r2SCAN meta-GGA gives Y3Ge (Cmcm) a volume of 29 Å³/atom.

r2SCAN meta-GGA gives Sc4Be3Ge4 (R3m) a volume of 16 Å³/atom.

r2SCAN meta-GGA predicts that BaSr2As2 (P-3m1) has a volume of 37 Å³/atom.

DFT (PBE) predicts that silver chromium diselenide (AgCrSe2) (Fd-3m) has a formation energy of -0.3 eV/atom.

r2SCAN+D3 gives Si2IBr4 (P-1) a magnetic moment of 0.0 μB/atom.

r2SCAN+U gives Rb2MnPdF6 (P4/mmm) a density of 4.76 g/cm³ and an energy above competing phases of 44 meV/atom.

DD-r2SCANH with spin-orbit coupling predicts that K2ThCl6 (P-3) has an excess of the least direct gap over the band gap by DD-r2SCANH of 0.16 eV.

r2SCAN meta-GGA predicts that Y4MgCu2Bi (I4/mcm) (element: F) has a mean binding energy of F in the voids of 5.57 eV per atom, a swelling on filling with F of 2.5 %, a F atoms taken up per formula unit of 1, an energy above rivals once filled with F of 17 meV per atom and a mean binding energy of the F that fills it of 5.57 eV.

r2SCAN meta-GGA gives Cs2LiMn(CN)6 (Fm-3m) a calculated least direct gap of 0.63 eV.

r2SCAN+rVV10 predicts that barium monoferrite (BaFe2O4) (C2) has a formation energy of -2.2 eV/atom.

r2SCAN+rVV10 predicts that CsCuCl3 (P6122) has a magnetic moment of 0.0 μB/atom.

a study of an altermagnet's splitting in HSE06 (with r2SCAN+rVV10's k-mesh correction) predicts that ordered MnTe0.75S0.25 (Cmcm) (remark: from a coarse k-mesh) has a mean altermagnetic splitting in HSE06 of 0.102 eV.